crystal, space group, case, functional, remark, result
BN* → B* + N* on Al-terminated Al3Ta(110), -, -, rev-vdW-DF2, not checked against measurements, "reaction energy E_rxn, non-interacting separate adsorbates 1.45 eV"
amorphous SiO2 surface bearing 4.1 OH groups per nm², -, "reaction O-H* + HBpin → O-B(pin)* + H2 (HBpin = pinacolborane), lateral cell area: 1.45 nm²", r2SCAN+rVV10, one patch of a glass that a learned potential made; the slab has a lower form, H-H separation at the saddle point (bond formed in the reaction) 1.06 angstrom; dTS(B–O) of the bond formed in the reaction 1.48 angstrom; dTS(O–H) of the bond cleaved in the reaction 1.15 angstrom; dTS(B–H) of the bond cleaved in the reaction 1.35 angstrom; TS imaginary frequency (lower bound) 745 cm⁻¹; zero-point energy difference between the transition state and the separated reactants -0.08 eV
Si3H8* on Ni/Si-terminated NiSi(111) with Si* preadsorbed at 2.6 nm⁻², -, simulation cell of 1.16 nm² in the surface plane, rev-vdW-DF2, -, longest Si-H bond length in the adsorbate 1.50 angstrom; r(Si–Si) within the adsorbate 2.35 angstrom
silicon dangling bond back-bonded to three silicon atoms near the interface of SiO2 with Si(001) (model #3), -, "0.8 Å into the Si from interface 2, total charge -1, reaction: Si-H + H in a bond of the channel → bare Si + H2", HSE06 + transition-state theory with a kT/h prefactor, one path at one site in one model; the bonds that change differ from those named; the products have a lower arrangement; this method missed its lab check, "log10 of the backward rate constant in s⁻¹, including ZPE correction, at 125 °C 7.9; log10 of the backward rate constant in s⁻¹, including ZPE correction, at 400 °C 10.2"
surface reaction Al(CH3CH(CH3)O)Cl(ads) → AlCl(ads) + CH3CH(CH3)O(ads) on Al-terminated γ-TiAl(110), -, -, harmonic transition-state theory on rev-vdW-DF2, this method missed its lab check on barriers, "log10 of the forward rate constant in s⁻¹ at 200 °C 6.0; log10 of the forward rate constant in s⁻¹ at 300 °C 7.1; log10 of the forward rate constant in s⁻¹ at 400 °C 7.9; log10 of the reverse rate constant in s⁻¹ at 300 °C, per site at unit coverages 9.8"
Al(N(CH3)2) adsorbed on Al-terminated RuAl(100), -, -, r2SCAN+rVV10//rev-vdW-DF2, the same calculation in rev-vdW-DF2 missed its lab check, "ΔE_form (ref. Al(s), CH4(g), NH3(g), H2(g)) 1.63 eV"
monoclinic (P21/c) HfO2 with Y on 6.25% of the cation sites and Nb on 6.25% of the cation sites, -, "clamped to the polar phase's (001) plane at +2% biaxial strain, in its own lowest orientation, one quasi-random Hf28Y2Nb2O64 cell", r2SCAN meta-GGA, not checked against measurements, "mean strain-clamped static permittivity, electronic plus ionic 18.8; out-of-plane static dielectric constant at constant strain, long and twofold axes lying in the film plane 21.5; mean high-frequency relative permittivity 4.61; minimum principal value of the static relative permittivity tensor at fixed strain 15.4; middle eigenvalue of the static dielectric tensor at fixed strain 19.1; largest principal static εr at constant strain 21.7"
monoclinic HfO2, P21/c, "Ru on Hf's site, charge -3, spin 1/2, about C1 symmetry, nucleus: O with 3 Hf at 2.05 to 2.15 Å, 3.11 Å from the atom with the most spin", HSE06 hybrid DFT, this charge is never the stable one, l = 1 component of the spin population in the atom's PAW sphere 0.012 electrons
amorphous InGaZnO4 of low density (4.75 g/cm³), -, "In atom (bonded to 5 O; 2.78 Å from the defect) at an O vacancy holding two H (charge +2; as one H on metal and a hydroxyl; the missing O was bonded to 2 In, 1 Ga and 1 Zn; nearest metals Ga at 1.9 Å, In at 2.2 Å, In at 2.6 Å, Zn at 2.6 Å and Zn at 3.5 Å)", r2SCAN meta-GGA, "such values missed their lab check, which had only other elements; a learned potential made the glass", C_Q(¹¹⁵In) 174 MHz; quadrupolar asymmetry parameter ηQ 0.82
"Si(111), with one H on each top Si atom", -, "etch step (*Si)Ge(OH)3 + H2O(g) → *SiH + Ge(OH)4(g) (H2O breaking the last Ge-Si back bond), 1.15 nm² cell", ωB97M-V//r2SCAN+rVV10, not checked against measurements, "E_ads of the reactant prior to reaction (more negative = stronger binding) -0.46 eV; energy change of reaction, separated reactants to products after desorption 0.24 eV; ΔE_rxn (separated reactants → adsorbed products, before desorption) -0.03 eV; product desorption energy 0.27 eV"
non-crystalline Ga-Zn oxide of metal composition Ga:Zn = 1:2, -, "O atom (neighbours Ga at 1.81 Å (which has 4 O), Zn at 1.91 Å (4 O), Zn at 1.93 Å (4 O); 2.6 Å from the defect) at interstitial H (charge -1; as H on metal; nearest metals Zn at 1.6 Å, Zn at 1.8 Å, Zn at 2.8 Å, Zn at 3.2 Å and Ga at 3.3 Å)", LAK ΔSCF on r2SCAN geometries, "not checked against measurements; a learned potential made the glass; usually not the lowest form at this charge; includes a lasting rearrangement of the glass; without the cell's charged background, about 0.2 eV higher per unit of positive charge", "O 1s chemical shift in binding energy, referenced to the average of all O sites in the defect-free film 0.13 eV"
pseudomorphic Zr on Nb(100), -, -, RPBE, the same calculation in r2SCAN+rVV10 missed its lab check on wetting, "wetting energy per atom for monolayer 1 (relative to unstrained bulk metal, negative if wetting is favorable) -0.60 eV; formation energy per atom of monolayer 2 relative to the unstrained bulk metal 0.22 eV; formation energy per atom of monolayer 3 relative to the unstrained bulk metal 0.03 eV; surface energy change Δγ at 1 ML, with the film metal referenced to its bulk -0.86 J/m^2; mean adatom binding energy in the first ML, gas-phase atom reference (positive = bound) 6.26 eV; E_buried − E_overlayer per film atom, for the first monolayer under the top substrate layer 1.06 eV"
Ge dangling bond (backed by three Si) with added H near the interface of SiO2 on relaxed Si0.75Ge0.25(001), -, 0.6 Å from interface 2 on the Si0.75Ge0.25 side, HSE06 hybrid DFT, one site in one model; a lower structure may be missing; this method missed its lab check, binding energy (positive if bound) relative to interstitial H 8.6 Å into the Si0.75Ge0.25 (Fermi level at the VBM of Si0.75Ge0.25) 2.04 eV; binding energy (positive if bound) relative to interstitial H 8.6 Å into the Si0.75Ge0.25 (Fermi level at mid-gap of Si0.75Ge0.25) 2.36 eV; binding energy (positive if bound) relative to interstitial H 8.6 Å into the Si0.75Ge0.25 (Fermi level at the CBM of Si0.75Ge0.25) 1.39 eV
amorphous In2O3, -, "In atom (bonded to 5 O at 2.08 to 2.24 Å), defect-free, quenched sample 2", r2SCAN meta-GGA, "such values missed their lab check, which had only other elements; a learned potential made the glass", C_Q(¹¹⁵In) 367 MHz; quadrupolar asymmetry parameter ηQ 0.28
Ga1 Sb1, -, -, PBEsol (partly with r2SCAN force constants) + Boltzmann transport (3- and 4-phonon scattering), the host's gap nearly or wholly closes in this functional; only informally compared with measurements, isotopically pure lattice thermal conductivity at 300 K 30.8 W m-1 K-1
gas-phase reaction SiH3N(C(CH3)(NCH(CH3)2))(CH(CH3)2) → CH3CH(CH3)NC(CH3)NC(CH3)CH3 + SiH4, -, -, transition-state theory on r2SCAN-D4//PBE0-D3(BJ) with Lindemann falloff, the same calculation in ωB97M-V missed its lab check on main-group rates, log10(k/s⁻¹) at 300 °C and 100 Pa N2 -5.7